r2SCAN meta-GGA gives orthorhombic Ca$_2$ZnNi$_2$ (#71) a formation energy per atom of -0.2 eV per atom. r2SCAN-L gives tetragonal Zr$_3$RuCd$_2$ (#123) a formation energy per atom of -0.2 eV per atom. MACE-MPA-0 (machine-learned potential) predicts that hexagonal SrI$_2$ (#189) has a formation energy per atom of -1.8 eV per atom. Experiment gives SrI2 (SrI2 type) a formation enthalpy of -561 kJ/mol. r2SCAN meta-GGA predicts that orthorhombic CoAsTe (#31) (remark: doubtful: two programs disagree under PBEsol) has a formation energy per atom of -0.2 eV per atom. DFT-LDA predicts that W2O3 (R-3c) (remark: doubtful: it includes the strain energy of another functional's geometry) has a formation energy per atom of -2.0 eV per atom. HSE06 hybrid DFT predicts that Ga4Bi2AsSb (P3m1) has a formation energy per atom of -0.1 eV per atom. optB88-vdW predicts that monoclinic TaTiGe$_2$ (#10) has a formation energy per atom of -0.2 eV per atom. HSE06 hybrid DFT gives orthorhombic Cs$_2$AuAs (#63) (remark: doubtful: it includes the strain energy of another functional's geometry) a formation energy per atom of -0.5 eV per atom.